Computed values

PBEsol run on cubic indium phosphide in F-43m, no. 216, point defect Bi_In, charge state q = 0 (remark: from a small supercell, whose images affect the defect strongly) finished: interatomic separation r(Bi-P) for the 4 P atoms closest to Bi = 2.74 Å, Bi–P stretching force constant for the 4 nearest P neighbors = 4.7 eV/Å²